crystal	case	theory	remark	result
4H-SiC	carbon-on-silicon antisite defect neighboring a phosphorus atom occupying a silicon lattice site (C_{Si}–P_{Si}), 4H polytype, charge -1, on the Si site with 4 C at 1.88 to 1.89 Å, atom: P with 4 C at 1.70 to 1.84 Å, part of the defect	r2SCAN ΔSCF	such values missed their lab check, which had only other elements	core-level P 2p binding-energy shift (relative to P on Si's site at charge +1) -1.30 eV; initial-state part of the P 2p shift (relative to P on Si's site at charge +1) -1.31 eV; final-state (screening) part of the P 2p shift (relative to P on Si's site at charge +1) 0.01 eV
InP	selenium atom occupying a phosphorus lattice site (Se_{P}), charge +1, atom: P with 4 In at 2.53 to 2.57 Å, 4.2 Å from the defect	HSE06 ΔSCF on r2SCAN geometries	such values missed their lab check, which had only other elements; one k-point can split like atoms by about 0.3 eV	core-level P 2p binding-energy shift (relative to the perfect crystal) 0.29 eV